At the HSE06 level, the point defect C_O in monoclinic ZrO2 (charge +1, spin 1/2, on the O site with 3 Zr at a mean 2.09 Å, about C1 symmetry, nucleus: Zr with 7 O at 2.04 to 2.31 Å, 3.22 Å from the atom with the most spin) (remark: this charge is never the stable one; the isotropic part is numerically unsure by about 3 MHz; the isotropic part lacks core polarization) shows an a_iso(⁹¹Zr) of -11.9 MHz.